{"compound": "product complex of the gas-phase protolysis Ru(CH2CHCH2)2(cod) + HCl → Ru(CH2CHCH2)(cod)Cl + CH3CHCH2", "system": "singlet; cod: 1,5-cyclooctadiene", "method": "ωB97X-D3(BJ)", "H-C distance (bond that the reaction forms) [Å]": 1.10, "H-C Mayer bond order (bond that the reaction forms)": 0.95}
{"compound": "gas-phase silylation NbCp(CO)4 + SiH4 → Nb(SiH3)(CO)4 + CpH", "method": "ωB97X-D3(BJ)", "H-C distance (new bond in the second product) [Å]": 1.11, "H-C Mayer bond order (new bond in the second product)": 0.92}
{"compound": "gas-phase protonolysis TS for Ti(CH3)Cl3 + CH3CH(CH3)OH → Ti(CH3CH(CH3)O)Cl3 + CH4", "system": "reaction path with 2S+1 = 1", "method": "ωB97X-D3(BJ)", "H-C distance (forming bond) [Å]": 1.41, "H-C Mayer bond order (forming bond)": 0.39}